Calculated properties

compound	space group	case	theory	a-axis lattice constant [angstrom]	unit-cell edge length c [angstrom]	mass per unit volume [g cm⁻³]	mean nearest-neighbor separation [angstrom]	shortest Sn–neighbor distance in the first coordination shell [angstrom]	distance from tin to the furthest atom in its first coordination sphere [angstrom]
ordered Si$_{0.5}$Sn$_{0.5}$	R3m, no. 160	-2% biaxial strain in the (0001) plane	DFT (PBEsol)	4.153	73.39	4.669	2.563	2.562	2.602